DFT results

At the ωB97M-V/SMD//B3LYP-D4 with no outer waters and a literature proton hydration energy level, the ionization equilibrium [Cu(HO2)(H2O)4]⁺ ⇌ H⁺ + [Cu(HO2)(OH)(H2O)3] in aqueous media (ligand, in any protonation state: peroxide) (remark: this method missed its lab check; the method's mean absolute error on like measurements is 4.1 log units) shows a pKa at 25 °C of 7.0 and a standard Gibbs energy of reaction at 25 °C of 40.2 kJ/mol.